cubic NaBH4 (F-43m): theory against experiment

Lattice constant a: measured: 6.148 Å (cubic F-43m, above 190 K) | calculated: DFT-PBEsol 5.998 Å; DFT-HSE06 6.088 Å